DFT results

crystal & symmetry & functional & remark & mixing energy relative to Li$_2$LuBiTe$_4$ and Ag$_2$LuBiTe$_4$ in the P2/m structure [meV atom⁻¹] \\
\hline
monoclinic LiAgLuBiTe4 & P2/m, no. 10 & CAM-B3LYP+SOC & doubtful: it includes the strain energy of another functional's geometry & -5.790 \\